Simulation summary

Within r²SCAN, YNbGe in P4/nmm is found to have a Re(ε) at 633 nm of 7.4 and an imaginary part of the dielectric function at 633 nm of 19.

Within r2SCAN+rVV10, tetragonal CaInLa2O in P4/mmm, No. 123 is found to have a Re(ε) at 633 nm of -1.4 and an imaginary part of the dielectric function at 633 nm of 18.

Within r²SCAN, cubic CaMgPt4 in F-43m, No. 216 is found to have a Re(ε) at 633 nm of -6.4 and an imaginary part of the dielectric function at 633 nm of 17.

hexagonal Ge3Nb2Ti3 in P6_3/mcm, No. 193 was studied in r²SCAN, where its Re(ε) at 633 nm equals 0.75 and its imaginary part of the dielectric function at 633 nm equals 22.

tetragonal LaMg9Rh2 in I4_1/amd, No. 141 was studied in r²SCAN, where its Re(ε) at 633 nm equals -9.3 and its imaginary part of the dielectric function at 633 nm equals 17.

Within r²SCAN, tetragonal GaIn2 in I4/mcm, No. 140 is found to have a Re(ε) at 633 nm of -42 and an imaginary part of the dielectric function at 633 nm of 20.

Within r²SCAN, orthorhombic Ga4LaZn in Cmcm, No. 63 is found to have a Re(ε) at 633 nm of -14 and an imaginary part of the dielectric function at 633 nm of 25.

Within r²SCAN, orthorhombic Mg2Rh in Pnma, No. 62 is found to have a Re(ε) at 633 nm of -7.5 and an imaginary part of the dielectric function at 633 nm of 13.

Within r²SCAN, monoclinic Ca2GaSn2 in C2/m, No. 12 is found to have a Re(ε) at 633 nm of 4.8 and an imaginary part of the dielectric function at 633 nm of 22.

Within r²SCAN, tetragonal CrSiZr in I4/mmm, No. 139 is found to have a Re(ε) at 633 nm of 0.65 and an imaginary part of the dielectric function at 633 nm of 22.

Within r²SCAN, tetragonal Ag2Mg4Y in P4_2/mnm, No. 136 is found to have a Re(ε) at 633 nm of -17 and an imaginary part of the dielectric function at 633 nm of 16.

Zr2RuSi2 in C2/m was studied in r²SCAN, where its Re(ε) at 633 nm equals 7.4 and its imaginary part of the dielectric function at 633 nm equals 20.

Within r²SCAN, orthorhombic NbRh2 in Cmmm, No. 65 is found to have a Re(ε) at 633 nm of 1.5 and an imaginary part of the dielectric function at 633 nm of 43.

Within r²SCAN, orthorhombic O2Ta in Pbca, No. 61 is found to have a Re(ε) at 633 nm of 6.3 and an imaginary part of the dielectric function at 633 nm of 16.

Sc3Pd12Zn in P4/mmm was studied in r²SCAN, where its Re(ε) at 633 nm equals 17 and its imaginary part of the dielectric function at 633 nm equals 20.

cubic HfInPdPt in F-43m, No. 216 was studied in r²SCAN, where its Re(ε) at 633 nm equals -2.7 and its imaginary part of the dielectric function at 633 nm equals 7.1.